Computed values

When cubic SrCd3Se4 in Pm-3m is calculated with PET-OMat-S (machine-learned potential), the formation energy is -0.81 eV per atom. When tetragonal Sr2TiZrO6 in P4/mmm (at 4 GPa) is calculated with GGA-PBEsol, the change in volume is -2.158 %. When InGa3Te4 in P3m1 (+3% biaxial strain in the (0001) plane) is calculated with PBE+D3(BJ), the strain normal to the (0001) plane is -2.459 %. We ran GGA-PBE on tetragonal Hg2STe in P4/mmm (remark: without LO-TO splitting) and found that its highest zone-center phonon frequency is 153 cm⁻¹. When monoclinic HgZn3S2Se2 in Cm is calculated with LDA (remark: doubtful: it includes the strain energy of another functional's geometry), the formation energy is -0.60 eV per atom. We ran GGA-PBEsol on monoclinic ZrV3O8 in C2/m (-3% uniaxial strain along [010], other dimensions held) and found that its net magnetic moment is 0.25 μB per atom. Experiment gives GaAs (F-43m) a density of 5.32 g/cm³ (zincblende, 300 K) and a = 5.653 Å (300 K, bulk). We ran GGA-PBEsol on zinc-blende GaAs in F-43m and found that its density is 5.214 g/cm³, its mean distance to the nearest neighbour is 2.464 Å, its lattice constant a is 5.690 Å and its shortest distance from Ga to another atom is 2.464 Å. When Ga3Al3NAs5 in Pm is calculated with GGA-PBEsol, the lattice constant a is 5.388 Å, the lattice constant b is 3.849 Å, the lattice constant c is 11.73 Å, the density is 4.635 g/cm³, the mean distance to the nearest neighbour is 2.272 Å and the β of the conventional cell is 90.14 °. We ran SevenNet-l3i5 (machine-learned potential) on cubic KLaTi2O6 in Fm-3m and found that its longitudinal speed of sound in a polycrystal is 7.710 km/s, its transverse speed of sound in a polycrystal is 4.374 km/s and its elastic Debye temperature is 629.6 K. When natrite (sodium carbonate) (+3% biaxial strain in the (001) plane) is calculated with r²SCAN (remark: doubtful), the hole mass (harmonic mean over directions) is 3.619 m_e. Experimentally, Cu (Fm-3m) has a shear modulus of 46 GPa (fcc), a Young's modulus of 117 GPa (bulk material), a C11 of 168.4 GPa (cubic, single crystal, 298 K), a C12 of 121 GPa (fcc, single crystal) and a C44 of 75 GPa (from elastic measurements). When Cu in Fm-3m is calculated with SevenNet-0 (machine-learned potential), the shear modulus (Hill average) is 37.86 GPa, the Young's modulus (Hill average) is 104.4 GPa, the elastic constant C11 is 175.9 GPa, the elastic constant C12 is 126.6 GPa and the elastic constant C44 is 50.51 GPa. We ran GGA-PBE on La2ScTiO6 in P4/mmm and found that its formation energy is -3.26 eV per atom.